At the RPBE level, hexagonal aluminum nitride (AlN) (space group P63mc) (hexagonal wurtzite, tensile loading parallel to [10-10], cell otherwise free to deform) shows a true stress σ at a tensile strain of 15% of 37.9 GPa, a true stress σ at a tensile strain of 16.2% of 39.5 GPa, a true stress σ at a tensile strain of 16.9% of 39.8 GPa and a true stress σ at a tensile strain of 17.2% of 39.6 GPa.

At the RPBE level, cubic silicon (Si) (space group Fd-3m) (one-dimensional strain normal to (100), laterally clamped) shows a true stress σ at a tensile strain of 36% of 25.0 GPa.